- CsCl-type ScRu, ε_biax = +3% in the (111) plane: DFT-LDA (remark: without LO-TO splitting) maximum zone-center phonon frequency (no LO-TO splitting) 232 1/cm